Computed values

TiRh2Li (space group P4/mmm) | r2SCAN+rVV10 | mean atomic volume 13.3 Å³ per atom
ZrRuZn (space group P-62m, hexagonal) | HSE12 | electronic density of states near the Fermi level (within about 0.2 eV) 0.548 states/eV per atom
Li5Cd4 (space group P-3m1, trigonal) | PBEsol | E_form -0.25 eV per atom
Be3Zn3S4Te2 (space group P3m1, trigonal) | WC | electron effective mass 0.21 m₀